Computed values

Pb5GeTe6 (C2/m) was studied in SCAN+rVV10 (remark: doubtful), where its hole mass (harmonic mean over directions) equals 0.089 m_e. Within GGA-PBEsol, MgBeGe2AsP3 (P1) is found to have a longitudinal speed of sound in a polycrystal of 5.991 km/s, a transverse speed of sound in a polycrystal of 3.364 km/s and an elastic Debye temperature of 409.8 K.